Computed values

- Mo2RhCo [Pmmm], +1.2% uniaxial strain along [001]: hybrid DFT (HSE06) (remark: without LO-TO splitting) highest Γ-point phonon frequency 244 1/cm
- cubic InIrTiSr [F4̄3m, no. 216]: DFT (PBEsol) (remark: without LO-TO splitting) highest Γ-point phonon frequency 202 1/cm
- tetragonal Fe₂YGeSi [I4mm, no. 107]: DFT (PBEsol) (remark: without LO-TO splitting) highest Γ-point phonon frequency 432 1/cm
- Be3ZnSe4 [P-43m], at 12 GPa: DFT (PBEsol) (remark: without LO-TO splitting) highest Γ-point phonon frequency 637 1/cm
- 1T-MnSe2 [P-3m1]: rVV10 (remark: without LO-TO splitting) highest Γ-point phonon frequency 271 1/cm
- triclinic Hf₃Ca₃Sb₂P₄ [P1̄, no. 2]: DFT (PBEsol) (remark: without LO-TO splitting) highest Γ-point phonon frequency 328 1/cm
- orthorhombic Ga₂AuAlBa [Imm2, no. 44]: DFT (PBEsol) (remark: without LO-TO splitting) highest Γ-point phonon frequency 247 1/cm
- In7N2P5 [R3m]: DFT (PBEsol) (remark: without LO-TO splitting) highest Γ-point phonon frequency 514 1/cm
- In2Al2PAs3 [P3m1]: DFT (r2SCAN) (remark: without LO-TO splitting) highest Γ-point phonon frequency 426 1/cm
- tetragonal GaAl₄As₂Bi₃ [I4̄m2, no. 119]: DFT (PBEsol) (remark: without LO-TO splitting) highest Γ-point phonon frequency 331 1/cm
- cubic RhTiLiSi [F4̄3m, no. 216]: DFT (PBEsol) (remark: without LO-TO splitting) highest Γ-point phonon frequency 473 1/cm
- tetragonal KCsSe [P4₂/mmc, no. 131], at the lattice parameters of CsRbSe: PET-OMat-S (machine-learned potential) (remark: without LO-TO splitting) highest Γ-point phonon frequency 106 1/cm
- Pb3SnSeTe3 [P4/mmm], +3% biaxial strain in the (001) plane: optB88-vdW (remark: without LO-TO splitting) highest Γ-point phonon frequency 115 1/cm
- Mg2NbPd3 [P4/mmm], +1% biaxial strain in the (100) plane: DFT (r2SCAN) (remark: without LO-TO splitting) highest Γ-point phonon frequency 282 1/cm
- trigonal SnHgSe [P3m1, no. 156]: HISS (remark: without LO-TO splitting) highest Γ-point phonon frequency 157 1/cm
- tetragonal iron disilicide (FeSi₂) [P4/mmm, no. 123], -1% strain applied along the [001] axis: DFT (r2SCAN) (remark: without LO-TO splitting) highest Γ-point phonon frequency 577 1/cm
- rhombohedral Al₃FeTaZr [R3m, no. 160]: DFT (PBEsol) (remark: without LO-TO splitting) highest Γ-point phonon frequency 518 1/cm
- CsGeO6I [P312]: WC (remark: without LO-TO splitting) highest Γ-point phonon frequency 654 1/cm
- In4Al2N3Sb3 [P3m1]: DFT (PBEsol) (remark: without LO-TO splitting) highest Γ-point phonon frequency 674 1/cm
- cubic AlFeCo₂ [Fm3̄m, no. 225], under biaxial strain of -2% in the (001) plane: SevenNet-0 (machine-learned potential) (remark: without LO-TO splitting) highest Γ-point phonon frequency 323 1/cm
- orthorhombic Zr₄Hf [Immm, no. 71], under biaxial strain of +1% in the (010) plane: hybrid DFT (HSE06) (remark: without LO-TO splitting) highest Γ-point phonon frequency 178 1/cm
- orthorhombic TiLi₂K₂Se₄ [C222, no. 21], under +0.75% shear between [100] and [001]: DFT (r2SCAN) (remark: without LO-TO splitting) highest Γ-point phonon frequency 449 1/cm
- BaSrZn2Sn2 [P-3m1]: hybrid DFT (HSE06) (remark: without LO-TO splitting) highest Γ-point phonon frequency 181 1/cm
- monoclinic Cs₂Te₅ [C2/m, no. 12], at the lattice parameters of Rb₂Te₅: PET-OMAD-S (machine-learned potential) (remark: without LO-TO splitting) highest Γ-point phonon frequency 129 1/cm